First-principles data

- SrCu2Al5 (Immm): r2SCAN meta-GGA 4d-projected local density of states at the Fermi level per eV per strontium atom 0.26, 3d-projected local density of states at the Fermi level per eV per copper atom 0.065, 3p-projected local density of states at the Fermi level per eV per aluminum atom 0.23
- SrCo4B4 (P4_2/n, no. 86): r2SCAN meta-GGA 4d-projected local density of states at the Fermi level per eV per strontium atom 0.18, 3d-projected local density of states at the Fermi level per eV per cobalt atom 0.46, 2p-projected local density of states at the Fermi level per eV per boron atom 0.17
- Ba2PtSn3 (Fmmm): r2SCAN meta-GGA 5d-projected local density of states at the Fermi level per eV per barium atom 0.45, 5d-projected local density of states at the Fermi level per eV per platinum atom 0.35, 5s-projected local density of states at the Fermi level per eV per tin atom 0.016, 5p-projected local density of states at the Fermi level per eV per tin atom 0.49
- ordered Hf0.25Ti0.75N (Cmmm, no. 65): r2SCAN meta-GGA 5d-projected local density of states at the Fermi level per eV per hafnium atom 0.28, 3d-projected local density of states at the Fermi level per eV per titanium atom 0.84, 2p-projected local density of states at the Fermi level per eV per nitrogen atom 0.11
- NiB (I4_1/amd, no. 141): r2SCAN meta-GGA 3d-projected local density of states at the Fermi level per eV per nickel atom 0.85, 2p-projected local density of states at the Fermi level per eV per boron atom 0.33
- LaI2 (I4/mmm, no. 139): r2SCAN+rVV10 5d-projected local density of states at the Fermi level per eV per lanthanum atom 0.94, 4f-projected local density of states at the Fermi level per eV per lanthanum atom 0.089, 5p-projected local density of states at the Fermi level per eV per iodine atom 0.029
- La4ZnAl3 (R-3m): r2SCAN meta-GGA 5d-projected local density of states at the Fermi level per eV per lanthanum atom 0.77, 4f-projected local density of states at the Fermi level per eV per lanthanum atom 0.10, 3d-projected local density of states at the Fermi level per eV per zinc atom 0.011, 3p-projected local density of states at the Fermi level per eV per aluminum atom 0.37
- ScTiAu4Al2 (P4/mmm, no. 123): r2SCAN meta-GGA 3d-projected local density of states at the Fermi level per eV per scandium atom 0.48, 3d-projected local density of states at the Fermi level per eV per titanium atom 0.85, 5d-projected local density of states at the Fermi level per eV per gold atom 0.066, 3p-projected local density of states at the Fermi level per eV per aluminum atom 0.23
- Hf3Zr3AuSb2 (P-62m, no. 189): r2SCAN meta-GGA 5d-projected local density of states at the Fermi level per eV per hafnium atom 0.70, 4d-projected local density of states at the Fermi level per eV per zirconium atom 0.74, 5d-projected local density of states at the Fermi level per eV per gold atom 0.11, 5s-projected local density of states at the Fermi level per eV per antimony atom 0.006, 5p-projected local density of states at the Fermi level per eV per antimony atom 0.056
- YRuIrSi2 (I-4m2, no. 119): r2SCAN meta-GGA 4d-projected local density of states at the Fermi level per eV per yttrium atom 0.44, 4d-projected local density of states at the Fermi level per eV per ruthenium atom 0.36, 5d-projected local density of states at the Fermi level per eV per iridium atom 0.20, 3p-projected local density of states at the Fermi level per eV per silicon atom 0.13
- Sr2NiAu (Amm2): r2SCAN meta-GGA 4d-projected local density of states at the Fermi level per eV per strontium atom 0.35, 3d-projected local density of states at the Fermi level per eV per nickel atom 0.45, 5d-projected local density of states at the Fermi level per eV per gold atom 0.048
- Nb2CrIr9 (P4/mmm, no. 123): r2SCAN meta-GGA 4d-projected local density of states at the Fermi level per eV per niobium atom 0.28, 3d-projected local density of states at the Fermi level per eV per chromium atom 0.96, 5d-projected local density of states at the Fermi level per eV per iridium atom 0.47